Simulation summary

[r2SCAN] Li4CaEuGe2 (Pmm2): NN Li–Li separation = 2.61 Å, d_NN(Li–Ge) = 2.68 Å, d_NN(Ca–Ge) = 3.12 Å, d_NN(Eu–Ge) = 3.14 Å
[r²SCAN+rVV10] Y2SnSe4 (C2/m): d_NN(Y–Se) = 2.79 Å, d_NN(Sn–Se) = 2.97 Å
[r2SCAN] Y3Pd4Ge4 (Immm): d_NN(Pd–Ge) = 2.44 Å, d_NN(Y–Pd) = 3.10 Å, d_NN(Y–Ge) = 3.14 Å
[r2SCAN] La2ScAl (P4mm): d_NN(Sc–Al) = 2.96 Å, d_NN(La–Al) = 3.32 Å, d_NN(La–Sc) = 3.50 Å
[r²SCAN+rVV10] C7H6ClN5 (P2_1/c): d_NN(H–N) = 1.02 Å, d_NN(C–H) = 1.08 Å, NN N–N separation = 1.28 Å, d_NN(C–N) = 1.33 Å, NN C–C separation = 1.38 Å, d_NN(C–Cl) = 1.72 Å
[r2SCAN] LaNiRhGaSn (P4/nmm): d_NN(Rh–Ga) = 2.48 Å, d_NN(Ni–Sn) = 2.56 Å, d_NN(La–Ni) = 3.29 Å
[r2SCAN] Y2Pd5Pt (Pbam): d_NN(Pd–Pt) = 2.89 Å, d_NN(Y–Pd) = 2.89 Å
[r²SCAN+rVV10] Rb2(O2)2Cl (P4_2/mnm): NN O–O separation = 1.27 Å, d_NN(Rb–O) = 2.90 Å, d_NN(Rb–Cl) = 3.34 Å
[r2SCAN] Cr2ZrSe4 (C2/m): d_NN(Cr–Se) = 2.53 Å, d_NN(Zr–Se) = 2.68 Å
[r2SCAN] Ti3Ru4Al (Pmmm): d_NN(Ti–Ru) = 2.59 Å, d_NN(Ru–Al) = 2.63 Å
[r2SCAN] La4N2BrCl (P-6m2): d_NN(La–N) = 2.56 Å, d_NN(La–Cl) = 3.12 Å, d_NN(La–Br) = 3.24 Å
[r²SCAN+U] Na2AgUCl8 (P2/m): d_NN(Ag–Cl) = 2.41 Å, d_NN(U–Cl) = 2.53 Å, d_NN(Na–Cl) = 2.68 Å
[r²SCAN+rVV10] C10H6N2S3 (P2_1): d_NN(C–H) = 1.08 Å, d_NN(C–N) = 1.34 Å, NN C–C separation = 1.37 Å, d_NN(C–S) = 1.64 Å
[r2SCAN] Li2BaAs2 (I4/mmm): NN As–As separation = 2.53 Å, d_NN(Li–As) = 2.67 Å, d_NN(Ba–As) = 3.45 Å
[r2SCAN] Li2YAlGe2 (Pmc2_1): d_NN(Al–Ge) = 2.52 Å, d_NN(Li–Ge) = 2.63 Å, d_NN(Y–Ge) = 2.88 Å
[r²SCAN+U] K2CeInBr8 (P2/m): d_NN(In–Br) = 2.59 Å, d_NN(Ce–Br) = 2.85 Å, d_NN(K–Br) = 3.17 Å
[r2SCAN] Mo3Mn3B4 (Amm2): NN B–B separation = 1.79 Å, d_NN(Mn–B) = 2.23 Å, d_NN(Mo–B) = 2.31 Å
[r2SCAN] Sr2ZnAl2 (Immm): d_NN(Zn–Al) = 2.67 Å, d_NN(Sr–Al) = 3.38 Å
[r2SCAN] ordered Ba0.5Sr0.5Au2 (Immm): NN Au–Au separation = 2.77 Å, d_NN(Sr–Au) = 3.37 Å, d_NN(Ba–Au) = 3.41 Å
[r²SCAN+rVV10] La4Bi2AsSe (P2/m): d_NN(La–As) = 3.10 Å, d_NN(La–Se) = 3.14 Å, d_NN(La–Bi) = 3.24 Å
[r2SCAN] Ba2LaF7 (Cm): d_NN(La–F) = 2.42 Å, NN F–F separation = 2.48 Å, d_NN(Ba–F) = 2.58 Å
[r²SCAN+rVV10] Rb2GaNpS5 (Cmc21): d_NN(Ga–S) = 2.13 Å, d_NN(Np–S) = 2.42 Å, d_NN(Rb–S) = 3.20 Å
[r2SCAN] CsLiHgF4 (P2_1/m): d_NN(Li–F) = 1.80 Å, d_NN(Hg–F) = 2.22 Å, d_NN(Cs–F) = 2.79 Å
[r²SCAN+rVV10] C11H19NO4 (P1): d_NN(H–O) = 0.99 Å, d_NN(C–H) = 1.09 Å, d_NN(C–O) = 1.22 Å, d_NN(C–N) = 1.35 Å
[r2SCAN] Sr5Mn2N6 (C2/c): d_NN(Mn–N) = 1.77 Å, d_NN(Sr–N) = 2.51 Å
[r2SCAN] CsTm(SeO3)Cl2 (P2_1/c): d_NN(Se–O) = 1.67 Å, d_NN(Tm–O) = 2.24 Å, d_NN(Tm–Cl) = 2.60 Å, d_NN(Cs–O) = 3.22 Å
[r2SCAN] W5Mo6Cr (Immm): d_NN(W–Mo) = 2.69 Å, d_NN(Mo–Cr) = 2.70 Å
[r2SCAN] CaLaAl3O7 (Cmm2): d_NN(Al–O) = 1.73 Å, d_NN(Ca–O) = 2.42 Å, d_NN(La–O) = 2.43 Å
[r²SCAN+rVV10] TaNTe (R-3m): d_NN(Ta–N) = 2.09 Å, d_NN(Ta–Te) = 2.89 Å
[r2SCAN] BaRhZn3 (Imma): d_NN(Rh–Zn) = 2.44 Å, d_NN(Ba–Zn) = 3.46 Å
[r2SCAN] KSr2NpO5 (Immm): d_NN(Np–O) = 2.12 Å, d_NN(Sr–O) = 2.42 Å, d_NN(K–O) = 3.12 Å
[r²SCAN+rVV10] RbPuSiSe4 (P-1): d_NN(Si–Se) = 2.25 Å, d_NN(Pu–Se) = 2.95 Å, d_NN(Rb–Se) = 3.39 Å